Calculated properties

| Formula | Space group | Theory | Result |
|---|---|---|---|
| La₄CoZn₂ intermetallic | P2₁/m | r²SCAN | 3d-projected electron count per Zn site in the occupied bands 9.9; mean energy of the filled zinc 3d states measured from the Fermi level -7.10 eV |
| B2 VRu | Pm-3m | r²SCAN | 3d-projected electron count per V site in the occupied bands 3.8; mean energy of the filled vanadium 3d states measured from the Fermi level -2.71 eV; 4d-projected electron count per Ru site in the occupied bands 7.3; mean energy of the filled ruthenium 4d states measured from the Fermi level -3.58 eV |
| Bi₂SbTe₃ | P3̄m1 | r²SCAN+rVV10 | 6s-projected electron count per Bi site in the occupied bands 2.0; mean energy of the filled bismuth 6s states measured from the Fermi level -11.57 eV; 6p-projected electron count per Bi site in the occupied bands 2.6; 5s-projected electron count per Sb site in the occupied bands 1.8; mean energy of the filled antimony 5s states measured from the Fermi level -9.29 eV; 5p-projected electron count per Sb site in the occupied bands 3.1 |
| Ca3Cu7Ag2 | R-3m | r²SCAN | 3d-projected electron count per Cu site in the occupied bands 9.8; mean energy of the filled copper 3d states measured from the Fermi level -3.00 eV; 4d-projected electron count per Ag site in the occupied bands 9.9; mean energy of the filled silver 4d states measured from the Fermi level -5.41 eV |
| sodium thallium indium chloride NaTl₂In₃Cl₆ | C2/m | r²SCAN+rVV10 | 6s-projected electron count per Tl site in the occupied bands 1.9; thallium 6s band centre (filled states only, valence band top at zero) -4.25 eV; 6p-projected electron count per Tl site in the occupied bands 0.9; 5s-projected electron count per In site in the occupied bands 1.8; indium 5s band centre (filled states only, valence band top at zero) -2.65 eV; 5p-projected electron count per In site in the occupied bands 0.9 |
| Cs4SnCl6 | R-3c | r²SCAN+rVV10 | 5p-projected electron count per Cs site in the occupied bands 6.0; cesium 5p band centre (filled states only, valence band top at zero) -7.37 eV; 5s-projected electron count per Sn site in the occupied bands 1.9; tin 5s band centre (filled states only, valence band top at zero) -4.44 eV; 5p-projected electron count per Sn site in the occupied bands 1.4; 3p-projected electron count per Cl site in the occupied bands 5.7 |
| RbGeBrF2 | P21/m | r²SCAN+rVV10 | 4p-projected electron count per Rb site in the occupied bands 6.0; rubidium 4p band centre (filled states only, valence band top at zero) -9.06 eV; 4s-projected electron count per Ge site in the occupied bands 1.6; germanium 4s band centre (filled states only, valence band top at zero) -4.53 eV; 4p-projected electron count per Ge site in the occupied bands 1.2; germanium 4p band centre (filled states only, valence band top at zero) -2.89 eV |
| cesium copper vanadium selenide Cs₂CuVSe₄ | Fddd | r²SCAN+rVV10 | 5p-projected electron count per Cs site in the occupied bands 6.0; cesium 5p band centre (filled states only, valence band top at zero) -8.23 eV; 3d-projected electron count per Cu site in the occupied bands 9.6; copper 3d band centre (filled states only, valence band top at zero) -2.16 eV; 3d-projected electron count per V site in the occupied bands 3.8; vanadium 3d band centre (filled states only, valence band top at zero) -2.33 eV |
| ordered CdTe₀.₇₅S₀.₂₅ | Pmm2 | r²SCAN+rVV10 | 4d-projected electron count per Cd site in the occupied bands 10; cadmium 4d band centre (filled states only, valence band top at zero) -8.33 eV; 5s-projected electron count per Te site in the occupied bands 1.9; tellurium 5s band centre (filled states only, valence band top at zero) -10.79 eV; 5p-projected electron count per Te site in the occupied bands 5.1; tellurium 5p band centre (filled states only, valence band top at zero) -1.99 eV |
| V₂MoCr intermetallic | R3̄m | r²SCAN | 3d-projected electron count per V site in the occupied bands 3.9; mean energy of the filled vanadium 3d states measured from the Fermi level -1.78 eV; 4d-projected electron count per Mo site in the occupied bands 5.5; mean energy of the filled molybdenum 4d states measured from the Fermi level -2.36 eV; 3d-projected electron count per Cr site in the occupied bands 5.1; mean energy of the filled chromium 3d states measured from the Fermi level -1.81 eV |
| La2Au3InGa4 | P-4m2 | r²SCAN | 5d-projected electron count per La site in the occupied bands 2.1; mean energy of the filled lanthanum 5d states measured from the Fermi level -2.37 eV; 4f-projected electron count per La site in the occupied bands 0.2; mean energy of the filled lanthanum 4f states measured from the Fermi level -1.75 eV; 5d-projected electron count per Au site in the occupied bands 9.5; mean energy of the filled gold 5d states measured from the Fermi level -5.22 eV |
| actinium bismuth vanadium oxide AcBiV₂O₈ | I4̄m2 | r²SCAN | 6s-projected electron count per Bi site in the occupied bands 1.8; bismuth 6s band centre (filled states only, valence band top at zero) -7.59 eV; 6p-projected electron count per Bi site in the occupied bands 1.1; bismuth 6p band centre (filled states only, valence band top at zero) -3.49 eV; 6d-projected electron count per Ac site in the occupied bands 1.0; actinium 6d band centre (filled states only, valence band top at zero) -2.33 eV |